Computed values

- Ba$_4$As$_2$BrI [R$\bar{3}$m, #166]: DFT-PBEsol (remark: doubtful) hole eff. mass (directional harmonic avg.) 1.126 m₀
- Ba4AsSbBr2 [P2/m]: r2SCAN+D4 (remark: doubtful) hole eff. mass (directional harmonic avg.) 0.826 m₀
- RbZnSb [P6$_3$/mmc, #194]: DFT (r2SCAN) hole eff. mass (directional harmonic avg.) 0.118 m₀
- GaAl$_2$As$_2$Sb [I$\bar{4}$m2, #119]: DFT-PBEsol hole eff. mass (directional harmonic avg.) 0.154 m₀, G$_{Hill}$ 35.61 GPa, Young's modulus E in the Hill approximation 90.08 GPa, C11 118.3 GPa, C12 25.30 GPa
- ZnAl2TiO6 [R3]: r2SCAN+D3(BJ) hole eff. mass (directional harmonic avg.) 1.559 m₀, max. Γ phonon freq. (computed cell) 730.5 1/cm
- Cd2I3Cl3 [C2]: AM05 hole eff. mass (directional harmonic avg.) 1.363 m₀
- Sc$_2$InAlN$_4$ [P4mm, #99]: BEEF-vdW hole eff. mass (directional harmonic avg.) 0.661 m₀
- YAlO$_3$ [R32, #155]: optB88-vdW (remark: doubtful) hole eff. mass (directional harmonic avg.) 1.748 m₀
- Au$_2$ZnGeTe$_2$Se$_2$ [P1, #1]: DFT (r2SCAN) hole eff. mass (directional harmonic avg.) 0.525 m₀
- Mg2SeTe [P4/mmm]: WC (remark: doubtful) hole eff. mass (directional harmonic avg.) 0.314 m₀
- LiIrO$_2$ [P$\bar{3}$m1, #164]: DFT (r2SCAN) (remark: doubtful) hole eff. mass (directional harmonic avg.) 1.928 m₀
- AlNbO4 [P2/c]: BLYP (remark: doubtful) hole eff. mass (directional harmonic avg.) 1.436 m₀
- In$_2$TeS$_4$ [I4/m, #87]: mBJ hole eff. mass (directional harmonic avg.) 2.794 m₀
- Al$_7$P$_2$As$_2$Sb$_3$ [R3m, #160]: DFT-PBEsol hole eff. mass (directional harmonic avg.) 0.275 m₀, G$_{Hill}$ 35.05 GPa, Young's modulus E in the Hill approximation 89.16 GPa, C11 117.2 GPa, C12 40.53 GPa
- SrSnSSe [Pmm2, #25]: TASK hole eff. mass (directional harmonic avg.) 0.178 m₀
- Ba3SnS4O [R3m]: TASK (remark: doubtful) hole eff. mass (directional harmonic avg.) 1.089 m₀
- BaAl$_2$TiO$_6$ [R$\bar{3}$, #148]: DFT (r2SCAN) (remark: doubtful) hole eff. mass (directional harmonic avg.) 2.059 m₀
- Zn$_3$InAlS$_6$ [R3, #146]: DFT (r2SCAN) hole eff. mass (directional harmonic avg.) 0.721 m₀, max. Γ phonon freq. (computed cell) 443.0 1/cm
- HfPt$_2$S$_6$ [C2/m, #12]: DFT (LDA) hole eff. mass (directional harmonic avg.) 1.388 m₀
- K$_3$Ca$_2$F$_7$ [I4/mmm, #139]: DFT-PBEsol (remark: doubtful) hole eff. mass (directional harmonic avg.) 5.590 m₀
- BiSbSe2Te [P21/m]: vdW-DF-cx hole eff. mass (directional harmonic avg.) 0.134 m₀
- La$_3$YSe$_8$ [Cm, #8]: WC hole eff. mass (directional harmonic avg.) 0.450 m₀
- Si2SSe3 [Cm]: rVV10 hole eff. mass (directional harmonic avg.) 1.374 m₀
- Cs$_2$Sn$_2$Br$_5$Cl [Pmc2$_1$, #26]: DFT-PBEsol hole eff. mass (directional harmonic avg.) 1.129 m₀, max. Γ phonon freq. (computed cell) 175.6 1/cm